Calculated properties

At the TASK on r2SCAN geometries level, Al:CdSe in the wurtzite (P6₃mc) structure at [Al] = 2.4×10²⁰ cm⁻³, i.e. 1.39% of the Cd sites (ordered neutral dopants, r2SCAN+rVV10 lattice parameters of the pristine host, spin-orbit coupling neglected) (remark: the same calculation in HSE06 missed its lab check) shows a Fermi level with the valence band maximum set to zero of 2.746 eV, a doping-induced increase in optical bandgap of 0.756 eV, an optical (conductivity) effective mass of electrons of 0.276 m_0 and an unscreened free-carrier plasma energy of 1.11 eV. According to RPBE on rescaled r2SCAN geometries, the Cl$_\text{i}$ defect in Mo$_3$Si (trimolybdenum silicide) in No. 223 (lowest-energy site, Cl referenced to gas-phase Cl$_2$) (remark: not checked against measurements) has an energy of solution ΔE$_{sol}$ (ZPE not included) of 7.55 eV and a solution energy E$_{sol}$ with r²SCAN ZPE of 7.60 eV. At the DFT (PBEsol) level, Ta$_{45}$N$_{30}$O$_{25}$ with an amorphous structure (amorphized by a melt-quench cycle) (remark: a learned potential made the glass) shows a dens. of 11.9 g cm⁻³. According to binary-encounter-Bethe (BEB) theory on G0W0 levels//ωB97X-D3(BJ), gaseous Co(EtCp)H (name: (ethylcyclopentadienyl)hydridocobalt) (remark: not checked against measurements) has a total electron-impact ionization cross section at 70 eV of 20.8 Å², a total electron-impact ionization cross section at 100 eV of 20.6 Å², a total electron-impact ionization cross section at 200 eV of 17.0 Å², a total electron-impact ionization cross section at 500 eV of 10.4 Å² and a total electron-impact ionization cross section at 1000 eV of 6.43 Å². At the ωB97M-V//r2SCAN+rVV10 level, the reaction O-H* + O-Ta(NMe2)4* → (O)2Ta(NMe2)3* + HNMe2 (later ligand exchange; following O-H* + Ta(NMe2)5 → O-Ta(NMe2)4* + HNMe2; the grafted Ta is bonded to one O and one OH of the surface) on amorphous Ta2O5 with 4.7 OH per nm² (1.27 nm² cell) (remark: not checked against measurements; one patch of a glass that a learned potential made) shows a ΔE$_{rxn}$ (separated products) of 0.21 eV, a ΔE$_r$ at the best site identified, products at infinite separation of -0.08 eV, a reaction energy ΔE before by-product desorption, products adsorbed of -1.01 eV and a desorption energy of the gas-phase product of 1.22 eV. According to rev-vdW-DF2, the reaction HfH(NH2)Cl* → HfHCl* + NH2* on Hf/N-terminated HfN(100) (remark: this method puts whole depositions too far uphill) has a ΔE$_r$ (each adsorbed species calculated separately) of 0.81 eV. At the DFT (r2SCAN) level, the recoil ejection of O from the surface of surface obtained by adding 6.1 O atoms per nm² to bare Cu(111) (outermost O atom with 3 O-Cu bonds to the surface, recoil along the outward surface normal, 0.66 nm² cell, 0 K) shows a mean O–Cu anchoring bond length, pre-kick of 1.87 Å, a Bader charge on the kicked O atom before the kick of -0.93 e and a pre-recoil average Bader net charge of the copper atoms bonded to it of 0.28 e. According to harmonic transition-state theory on rev-vdW-DF2, the reaction Si2H6* → SiH3SiH2* + H* on Si-terminated C54-TiSi2(111) precovered with 3.9 (Cp) per nm² (cell cross-section 1.82 nm^2) (remark: this method missed its lab check on clean surfaces' barriers; the layer has a lower arrangement that the search missed; the saddle has no imaginary mode on a rigid slab; getting through the layer probably has a higher barrier) has a log10 of the forward rate constant in s⁻¹ at 200 °C of 3.6, a log10 of the forward rate constant in s⁻¹ at 300 °C of 4.8, a log10 of the forward rate constant in s⁻¹ at 400 °C of 5.6 and a base-10 logarithm of the reaction probability per incident gas molecule at 300 °C, if not blocked by the layer of -8.0. At the DFT (r2SCAN) level, a Zn atom (neighbours O at 1.94, 1.96, 2.05 and 2.14 Å; nearest metal Ga at 2.89 Å; 5.11 Å from the defect) at an O vacancy with one H 2.9 Å away (charge 0; as H on metal; the missing O was bonded to 1 Ga and 3 Zn; the metals nearest to the vacant site are Zn at 1.7 Å, Zn at 1.9 Å, Ga at 3.4 Å, Zn at 3.4 Å and Ga at 3.6 Å) in a-GaZnO (Ga:Zn = 1:2) (remark: not checked against measurements; a learned potential made the glass; the isotropic part lacks core polarization; this form is never the stable one in HSE06) shows a ⁶⁷Zn isotropic hf coupling of 8.5 MHz, a ⁶⁷Zn hyperfine coupling A$_{xx}$ (smallest-magnitude principal value) of 8.2 MHz, an intermediate-magnitude ⁶⁷Zn A-tensor principal component of 8.3 MHz and a zinc-67 principal hyperfine parameter A of largest magnitude of 8.9 MHz. According to DFT (PBEsol), Er on Ga's site in zinc-blende GaSb in F-43m (neutral, Er relaxed off the site, like an interstitial beside a vacancy) (remark: from a small supercell, whose images affect the defect strongly) has a d(Er–Ga) for the 3 closest Ga neighboring Er or its starting site of 2.93 Å, a d(Er–Sb) for the 3 closest Sb neighboring Er or its starting site of 2.94 Å, a d(Er–Sb) for the 4th–6th nearest Sb atoms among those neighbouring Er or its original site of 3.18 Å and an Er–Sb distance (7th nearest Sb among the neighbors of Er and of its original site) of 4.63 Å. At the rev-vdW-DF2 with spin-orbit coupling level, the MoSi$_2$N$_4$/MoSi$_2$N$_4$ bilayer at 0° twist in AbBcBbA BcCaCcB registry (biaxial strain ε = -4%, site order: bottom to top, uppercase = anion) (remark: not checked against measurements) shows a calculated bandgap of 2.5 eV. At the ωB97X-D3(BJ) level, the gas-phase proton-transfer reaction YCl$_3$ + HCOOH → Y(HCOO)Cl$_2$ + HCl shows a length of the newly formed Y–O bond in the first product of 2.26 Å, a Mayer bond order of the new Y-O bond in the first product of 1.00, a Hirshfeld partial charge on the Y atom of the first product of 0.85 e, an interatomic distance R(H-Cl) of the newly created bond in the second product of 1.28 Å and a MBO of the newly formed H–Cl bond in product 2 of 0.99.